Computed values

formula & space group & method & result \\
\hline
CsCuO & I4/mmm & the study of doping limits (r2SCAN, against HSE06's band edges) & n-type doping limit below the conduction band minimum -0.18 eV; E_pin(p-type) − E_VBM -0.74 eV \\
Cu3PSe2S2 & Pmn2_1 & the study of doping limits (r2SCAN, against HSE06's band edges) & n-type doping limit below the conduction band minimum 1.01 eV; E_pin(p-type) − E_VBM -0.99 eV; minimum of the electron and hole doping limits -0.99 eV \\
ZnPdP2O7 & Imma & the study of doping limits (r2SCAN, against HSE06's band edges) & n-type doping limit below the conduction band minimum 0.83 eV; E_pin(p-type) − E_VBM -0.94 eV; minimum of the electron and hole doping limits -0.94 eV \\
Zn2Si2SbAs3 & C2 & the study of doping limits (r2SCAN+rVV10, against HSE06's band edges) & n-type doping limit below the conduction band minimum 0.49 eV; E_pin(p-type) − E_VBM -0.33 eV; minimum of the electron and hole doping limits -0.33 eV \\
AgNO2 & Imm2 & the study of doping limits (r2SCAN+rVV10, against HSE06's band edges) & n-type doping limit below the conduction band minimum 1.21 eV \\
ZnInON & Pca2_1 & the study of doping limits (r2SCAN, against HSE06's band edges) & n-type doping limit below the conduction band minimum -1.09 eV; E_pin(p-type) − E_VBM 1.41 eV; minimum of the electron and hole doping limits -1.09 eV \\
ZnSnSbP & Cc & the study of doping limits (r2SCAN, against HSE06's band edges) & n-type doping limit below the conduction band minimum 0.149 eV; E_pin(p-type) − E_VBM -0.29 eV \\
Ag2ZnSnTe4 & I-4 & the study of doping limits (r2SCAN, against HSE06's band edges) & n-type doping limit below the conduction band minimum 0.15 eV; E_pin(p-type) − E_VBM -0.10 eV; larger of the n-type and p-type doping limits 0.15 eV \\
scheelite-type AgTcO4 & - & the study of doping limits (r2SCAN, against HSE06's band edges) & n-type doping limit below the conduction band minimum 0.06 eV \\
Ca10Si3O12(SO4)3F2 & P-6 & the study of doping limits (r2SCAN, against HSE06's band edges) & n-type doping limit below the conduction band minimum 3.19 eV; E_pin(p-type) − E_VBM 1.73 eV \\
Ca2NCl & R-3m & the study of doping limits (r2SCAN, against HSE06's band edges) & n-type doping limit below the conduction band minimum -0.22 eV; E_pin(p-type) − E_VBM 0.82 eV \\
BaSr3Sn4O12 & Pm & the study of doping limits (r2SCAN, against HSE06's band edges) & n-type doping limit below the conduction band minimum -1.07 eV; E_pin(p-type) − E_VBM 1.03 eV \\